First-principles data

formula & space group & functional & result \\
\hline
tetragonal Ca2LiGe3Al4 & P-4m2, no. 115 & MACE-MPA-0 (machine-learned potential) & lowest optical phonon at the zone centre (negative if imaginary) 38.07 cm⁻¹ \\
orthorhombic TaCuAl & Imma, no. 74 & PBEsol+SOC & calculated band gap 0.00 eV \\